{"compound": "bare Ru(0001)", "system": "reaction HfCp(NMe2)3 → Hf(C5H5)(NMe2)2* + NMe2* (HfCp(NMe2)3 = (cyclopentadienyl)tris(dimethylamido)hafnium) at a full inhibitor layer of 1,2,4-triazole (bound by triazole → C2H3N3*; 3.8 per nm²), less one molecule per cell,, 1.57 nm² cell", "method": "rev-vdW-DF2//r2SCAN+rVV10", "remark": "not checked against measurements", "reaction energy (from the separated reactants to the adsorbed products) [eV]": -0.67}
{"compound": "surface reaction BH3(ads) + Cl(ads) → BH2(ads) + HCl(ads) on Mo(110) bearing 8.9 preadsorbed Cl per nm²", "system": "1.12 nm² of surface per periodic cell", "method": "rev-vdW-DF2", "remark": "not checked against measurements; the layer rearranges into a higher form than its reference, and a lower one may exist", "reaction energy (each species adsorbed separately) [eV]": 0.41}